Calculated properties

PdPtW in Imm2 | MACE-MPA-0 (machine-learned potential) | Debye temperature (elastic) 367.0 K